Simulation summary

| Compound | Space group | System | Functional | Largest shift of a host atom [Å] |
|---|---|---|---|---|
| Na2ZnS2 | Ibam | neutral missing S atom, supercell of 30 atoms | PBE | 0.454 |
| Mo2SSe3 | P3m1 | neutral S self-interstitial, supercell of 24 atoms | r2SCAN+D3(BJ) | 1.458 |
| Li2AgCl3 | Immm | neutral Ag interstitial, 30-atom cell | PBEsol | 0.712 |
| GeC | Imm2 | neutral interstitial H atom, supercell of 30 atoms | r2SCAN | 0.192 |